Within r²SCAN+SOC, Co2Ru2YLaB4 in C222, no. 21 (uniaxial strain ∥ [100]: +1.5%) is found to have a calculated band gap of 0.00 eV.
Bi2SnAu3 in I4/mmm, no. 139 was studied in r2SCAN meta-GGA, where its calculated band gap equals 0.00 eV.
PbSr6O8 in Fm-3m, no. 225 was studied in mTASK, where its average electron effective mass equals 0.67 mₑ.
Within WC, SrRbH2F in P4/mmm, no. 123 (keeping the RbCaH2F lattice) is found to have a frequency of the lowest Γ-point optical mode (negative values denote imaginary frequencies) of -318.1 cm^-1.
Within r2SCAN meta-GGA, ordered Zn0.5Cd0.5As2 in P2/m, no. 10 is found to have a D_calc of 6.431 g cm⁻³, a ⟨dNN⟩ of 2.656 angstrom, an average distance d_avg from Cd to the 6 nearest atoms of 2.868 angstrom and an average distance d_avg from Zn to the 6 nearest atoms of 2.772 angstrom.
Pd2LaSrSb2 in P-3m1, no. 164 was studied in HSE12s, where its calculated band gap equals 0.00 eV.
Within HSE06 hybrid DFT, CdRb2F2Br2 in I4/mmm, no. 139 (keeping the Rb2CdF2Cl2 lattice) is found to have a frequency of the lowest Γ-point optical mode (negative values denote imaginary frequencies) of 46.40 cm^-1.
SnGe5Se5Te in P3m1, no. 156 (under 0.5 GPa pressure) was studied in HSE06 hybrid DFT (remark: without LO-TO splitting), where its highest phonon wavenumber at q = 0 (without LO–TO splitting) equals 207 cm^-1.
PdRhAs in F-43m, no. 216 was studied in LDA (VWN), where its calculated band gap equals 0.00 eV.
BaHfP2O8 in P-3m1 was studied in MACE-MPA-0 (machine-learned potential), where its mean atomic volume equals 15.7 Å³/atom.
Within r²SCAN+rVV10, Ga4V2Mg in I4/mmm, no. 139 is found to have an E_f of -0.22 eV atom⁻¹.
CoAuAg2O4 in Pm, no. 6 was studied in GGA-PBEsol, where its E_f equals -0.22 eV atom⁻¹.
ordered Sc0.5In0.5N in P4/nmm, no. 129 (-1.5% (001) biaxial strain) was studied in GGA-PBEsol, where its strain energy per atom equals 6.455 meV/atom and its mean biaxial stress (tension positive) equals -5.818 GPa.
Zr3ScAg4 in I4mm was studied in RPA@r²SCAN, where its E_f equals -0.15 eV atom⁻¹.
Al2GaPAs2 in I-4m2, no. 119 (+2% [001] uniaxial strain, lateral dimensions fixed) was studied in r2SCAN meta-GGA, where its strain energy per atom equals 3.250 meV/atom and its uniaxial stress σ (positive in tension) equals 2.409 GPa.
Ac4N2Se3 in C2/m was studied in HSE06 hybrid DFT (remark: doubtful: it relaxed to a cell whose proportions differ from the given one's by over 8%), where its mean atomic volume equals 29.8 Å³/atom.